When a sheet of HfSnTe3S (space group Pm) (1 layer) is calculated with r²SCAN+rVV10 (remark: doubtful), the electron work function is 5.43 eV.

When the (100) surface of CeAsS (space group P4/nmm) (5.9 Å film) is calculated with GGA-PBE, the electron work function is 3.87 eV.

When a (10-10) film of Sc2Al (about 13 Å thick) is calculated with GGA-PBE, the electron work function is 3.78 eV.

We ran GGA-PBEsol on the (010) face of TiTaAl4 (space group Amm2) (7.9-Å-thick slab) and found that its electron work function is 4.12 eV.

When a (101)-cut slab of copper(II) oxide (CuO) (~8 Å thick, outermost O replaced by S) is calculated with DFT-LDA, the electron work function is 5.44 eV.

When the (110) face of Pt2GeSi (space group P4mm) (7.3-Å-thick slab) is calculated with GGA-PBE, the electron work function is 4.92 eV.

When V substituting for W in a sheet of WSe2 (1 in 12) is calculated with GGA-PBEsol, the electron work function is 5.24 eV.

We ran PBE+D3(BJ) on a two-dimensional crystal of NbSSe (space group P-3m1) (layer count 2) and found that its electron work function is 5.60 eV.

When the (11-20) face of GeSi3C3Sn (space group P3m1) (5.0-Å-thick slab) is calculated with GGA-PBEsol, the electron work function is 4.78 eV.

We ran GGA-PBEsol on the (10-10) face of W2Mo (space group P-3m1) (15.4-Å-thick slab) and found that its electron work function is 4.40 eV.

When a (100)-cut slab of CoFe (~8 Å thick, outermost Fe replaced by Pt) is calculated with DFT-LDA, the electron work function is 5.06 eV.

We ran rev-vdW-DF2 on the (110) face of HfTiC2 (space group P4/mmm) (4.5-Å-thick slab) (remark: doubtful) and found that its electron work function is 3.66 eV.

When a (100)-cut slab of IrCoGeSi (~14 Å thick, indexed on the ordered crystal's axes, outermost Ge replaced by Ti) is calculated with GGA-PBE, the electron work function is 3.91 eV.

We ran r²SCAN on the (010) surface of WMo2 (space group C2/m) (6.6 Å film) and found that its electron work function is 4.79 eV.

We ran MS2 on a (010)-cut slab of Ti2GaSi (~10 Å thick, indexed on the ordered crystal's axes) (remark: doubtful: a missing or small moment may come from starting with too little spin, or none) and found that its electron work function is 4.32 eV.

When the (010) face of Zr3TiN2 (space group Amm2) (11.5-Å-thick slab) is calculated with GGA-PBE, the electron work function is 3.35 eV.